Calculated properties

Q: What does transition-state theory on ωB97M-V//r2SCAN+rVV10 give for the reaction CHO2* + H2 → HCOOH + H* at a full inhibitor layer of HCOOH (bound by HCOOH + OH* → CHO2* + H2O; 4.1 per nm²) on amorphous SiO2 with 4.1 OH per nm² (1.45 nm² cell, gas at 10 Pa) (remark: r2SCAN+rVV10 missed its lab check on layers' densities and losses; one patch of a glass that a learned potential made; the slab has a lower form)?
A: The activation energy of the reaction from the adsorbed state, from the local Arrhenius slope at 250 °C is 1.30 eV, the decadic logarithm of the rate coefficient in s⁻¹ for reaction out of the adsorbed state at 250 °C is -3.1, the log10 k_r (reverse reaction, k_r in s⁻¹) at 250 °C is 4.7, the Arrhenius activation energy of the gaseous product's desorption step, 250 °C is 0.40 eV, the decadic logarithm of the rate constant for release of the gaseous product from the surface in s⁻¹ at 250 °C is 11.8 and the lg of the reactive collision probability at the surface at 250 °C is -15.7.

Q: What does harmonic transition-state theory on RPBE//rev-vdW-DF2 give for the RuCl4(a) + SiCl3(a) → RuCl3(a) + SiCl4(a) step at the ruthenium/silicon-terminated (110) plane of RuSi with the CsCl crystal structure (remark: the barrier may be too low, as DFT didn't follow the whole path; only an estimate, as no saddle converged)?
A: The log10(k_f/s⁻¹) at 200 °C, per site at unit coverages is -4.1, the log10(k_f/s⁻¹) at 300 °C, per site at unit coverages is -1.1, the log10(k_f/s⁻¹) at 400 °C, per site at unit coverages is 1.0 and the common logarithm of the rate constant of the back reaction in s⁻¹ per site, at 300 °C and unit coverages is 1.1.

Q: What does transition-state theory on optB88-vdW//r2SCAN+rVV10 give for bis(ethylcyclopentadienyl)ruthenium adsorbed on a full inhibitor layer of 3-hexyne (bound by hexyne → C6H9* + ½ H2; 3.4 per nm²) on W(110) (clean surface) (surface cell area 1.48 nm², p = 10 Pa) (remark: not checked against measurements; with estimated vibrations)?
A: The common logarithm of the fraction of sites occupied by the intact molecule at equilibrium at 250 °C, disregarding reactions is -5.9.

Q: What does r2SCAN+rVV10 give for a C atom (bonded to 3 H and N; one of 8 alike) of intact adsorbed Sn(NMe2)4 on clean Si(100)-p(2×2) with buckled dimers (adsorption density 0.85 nm⁻²) (remark: at best metastable, as a reacted form is lower)?
A: The length of the shortest carbon–hydrogen bond is 1.09 angstrom, the length of the longest carbon–hydrogen bond is 1.10 angstrom, the r(C-N) is 1.44 angstrom and the perpendicular height above the outermost heavy atom of the adsorbate-free substrate is 1.6 angstrom.